Simulation summary

r2SCAN molecular dynamics predicts that the recoil ejection of HfF4 from the surface of originally bare monoclinic HfO2(-111) on which O has been replaced by 2 F at 5.3 per nm² (Hf at z_top − 1.86 Å (z_top = highest atom), HfF4 kicked as one unit along the outward normal with its shared ligands, bonded to the surface via 3 Hf-O, 1 Hf-F and 4 F-Hf, A = 1.31 nm², T = 0 K, 15.76 eV recoil, single trajectory, fragment = kicked atoms + ligands that went with them − any that came off) (remark: may be off, as the trajectory didn't conserve energy well) has a peak force opposing the fragment's departure of 6.97 eV/Å and a fragment rise at F_max of 0.77 Å.